Computed values

Task: estimate the HISS result for an As-on-S substitution (As_S) (site 3 of 8) in WNbS₄ (#160) (substituted fraction x = 1/24).
Answer: density of states within about 0.4 eV of the Fermi energy 0.302 states/eV per atom

Task: estimate the WC result for Fe2CoPt3 (P4/mmm).
Answer: density of states within about 0.4 eV of the Fermi energy 0.936 states/eV per atom, spin polarisation in the vicinity of the Fermi level -45.04 % and maximum local spin moment 2.913 μ_B

Q: What does HSE give for the neutral Ti vacancy (Vac_Ti) (site 1 of 2) in V₃Ti₄C₂N₅ (#2) (cell size N_atoms = 28)?
A: The density of states within about 0.4 eV of the Fermi energy is 0.268 states/eV per atom.

Q: What does r²SCAN give for the neutral Si vacancy (V_Si) in Ga₂Ta₅Si (#69) (cell size N_atoms = 32)?
A: The density of states within about 0.4 eV of the Fermi energy is 0.498 states/eV per atom.

Q: What does HSE give for Sr substituting for Ba in BaPdGa (P63/mmc) (25% Sr)?
A: The density of states within about 0.4 eV of the Fermi energy is 0.633 states/eV per atom.

Q: What does HSE give for a Hf-on-Ta substitution (Hf_Ta) (next to 4 Ta and 4 W) in W₃Ta₄ (#166) (substituted fraction x = 1/16)?
A: The density of states within about 0.4 eV of the Fermi energy is 0.707 states/eV per atom.

Q: What does optB88-vdW give for a Fe-on-Mn substitution (Fe_Mn) in Al₁₂Mn (#204) (substituted fraction x = 1/4)?
A: The density of states within about 0.4 eV of the Fermi energy is 0.302 states/eV per atom.

Q: What does GGA-PBEsol give for a neutral Si vacancy (site 3 of 4) in Si7C3 (I-4m2) (50-atom cell)?
A: The density of states within about 0.4 eV of the Fermi energy is 0.123 states/eV per atom.